PBE run on SbBO3 (space group No. 80) finished: V/N = 39.9 Å³/atom
PBE run on InLa2Ge2 (space group No. 127) finished: V/N = 26.7 Å³/atom
r²SCAN+U run on Tl4Cr8O25 (space group No. 8) finished: V/N = 15.7 Å³/atom
PBE run on Cs5CuSe3 (space group P63/mmc) finished: V/N = 49.2 Å³/atom
r2SCAN run on Au2CsAs (space group No. 63) finished: V/N = 33.4 Å³/atom
r2SCAN run on BiLaAs (space group No. 129) finished: V/N = 29.2 Å³/atom
r2SCAN run on CuLuO2 (space group No. 194) finished: V/N = 14.5 Å³/atom
PBE run on HfK2Te3 (space group No. 36) finished: V/N = 41.2 Å³/atom